Calculated properties

With r2SCAN, we obtain for LaPdZn₃ [Cmcm] a width of the hyperbolic region of 0.00 eV and an average interband ε₂ between 800 and 2500 nm of 55.
With r2SCAN+rVV10, we obtain for CeYbPo3 [Cmcm] a 5d orbital population per Ce atom (occupied states) of 1.9, a DOS-weighted average of E − E_F over occupied Ce 5d states of -2.07 eV, a 4f orbital population per Ce atom (occupied states) of 1.2, a DOS-weighted average of E − E_F over occupied Ce 4f states of -0.28 eV, a 5d orbital population per Yb atom (occupied states) of 1.8 and a DOS-weighted average of E − E_F over occupied Yb 5d states of -3.74 eV.
With r2SCAN+rVV10, we obtain for AgIrTe₄ [P2/m] an ε_2^inter(0.5 eV) of 21, an ε_2^inter(0.75 eV) of 35, an ε_2^inter(1 eV) of 29, an ε_2^inter(1.25 eV) of 23, an ε_2^inter(1.5 eV) of 21 and an ε_2^inter(2 eV) of 16.
Calculations on In₃O₄F [Cc] with r2SCAN yield a main component V_zz of the EFG tensor at F of -7.99 ×10²¹ V/m² and an EFG asymmetry parameter η at the F site of 0.67.